formula, theory, nearest surface Mo distance from adsorbate C [Å], nearest surface Mo distance from adsorbate O [Å], "r_max(C–C), adsorbate-internal bonds [Å]", d_C–O of the adsorbed species [Å]
CH3CH2C(O)CCHC adsorbed on Mo(110), rev-vdW-DF2, 2.01, 2.13, 1.53, 1.38